DFT results

We ran r2SCAN+rVV10 on N,N'-di-tert-butylacetamidine adsorbed on α-cristobalite SiO2(101) with 4.9 single silanols per nm² (molecular adsorption, coverage 0.61 nm⁻²) (remark: this method missed its lab check) and found that its ΔE_ads (negative means binding) is -1.22 eV.